DFT results

1. orthorhombic La3AlC3 (lanthanum aluminum carbide) (Pmma, No. 51), single oxygen impurity atom: r2SCAN+rVV10 solution energy of O on the C site -5.65 eV, solution energy of O on the C site at saturation 0.55 eV, relaxation volume of O on the C site -8.3 Å3
2. hexagonal MnPdGe (manganese palladium germanide) (P-62m, No. 189), (20-21) facet: r2SCAN meta-GGA surface energy 1.14 J/m^2
3. Zr13N15 (P-1): r2SCAN meta-GGA B0 231 GPa
4. rhombohedral Pt5Hg4Bi4 intermetallic (R-3m, No. 166): r2SCAN meta-GGA B0 88 GPa
5. Lu2CdS4 (Fd-3m): r2SCAN meta-GGA net magnetization 0.00 μB per atom
6. orthorhombic Y2Co2NiSi (yttrium cobalt nickel silicide) (Cmcm, No. 63): r2SCAN meta-GGA net magnetization 0.00 μB per atom
7. monoclinic Pb2Mn5O12 (lead manganese oxide) (C2/m, No. 12): r2SCAN+U+rVV10 net magnetization 0.00 μB per atom
8. ZnAl2P2S (Pca21): r2SCAN meta-GGA B0 84 GPa
9. monoclinic silver orthovanadate (Ag3VO4) (C2/c, No. 15): r2SCAN meta-GGA net magnetization 0.00 μB per atom
10. Zn12As7Te2 (C2/m), (110) surface: r2SCAN meta-GGA surface energy 0.45 J/m^2
11. hexagonal MoAlB4 (molybdenum aluminum boride) (P6/mmm, No. 191): r2SCAN meta-GGA B0 244 GPa
12. monoclinic HfSnS4 (hafnium tin sulfide) (P2/c, No. 13): HSE06+D3 heat of formation -1.09 eV/atom
13. CsRbHf4Zr4N10 (P2/m): r2SCAN, for its lowest face γs 0.09 J/m^2, WF 2.34 eV
14. tetragonal Ta8InTe (tantalum indium telluride) (P4/nmm, No. 129): r2SCAN+rVV10 volume per atom 20.2 A^3/atom
15. monoclinic NaLaSe2 (sodium lanthanum selenide) (C2/m, No. 12): r2SCAN meta-GGA shear modulus 23 GPa, Young's modulus 58 GPa
16. orthorhombic gallium arsenate (GaAsO4) (C222_1, No. 20), neutral O vacancy (VO): r2SCAN meta-GGA vacancy-induced change in total magnetic moment 0.00 μB
17. trigonal Zr10ON10 (P3m1, No. 156): r2SCAN meta-GGA heat of formation -2.01 eV/atom
18. rhombohedral silver tantalate (AgTaO3) (R-3c, No. 167): HSE06 hybrid DFT calculated band gap Eg 3.41 eV
19. InAlO3 (C2/m): HSE06 hybrid DFT calculated smallest direct gap 4.47 eV, crystallographic density Dx 5.36 g/cm^3, decomposition energy ΔEd (compound minus competing phases) 33 meV atom⁻¹
20. orthorhombic Ga2Al2GeSb2Te (P222, No. 16): r2SCAN meta-GGA heat of formation -0.25 eV/atom
21. orthorhombic NaV8S10 (sodium vanadium sulfide) (Pmm2, No. 25): r2SCAN meta-GGA volume per atom 17.4 A^3/atom
22. MgHfZr4N6 (R-3m), (0001) surface: r2SCAN meta-GGA work function Φ 3.43 eV
23. monoclinic Pb2InTe2Br (P2_1/m, No. 11): HSE06 hybrid DFT calculated smallest direct gap 1.05 eV
24. hexagonal Zr4Mn3Fe3Co2 intermetallic (P-6m2, No. 187), compare: elements: DFT (PBEsol) V_PBEsol 13.52 A^3/atom, PBEsol formation energy -0.267 eV/atom, largest magnetic moment on any atom in GGA-PBEsol 1.38 μB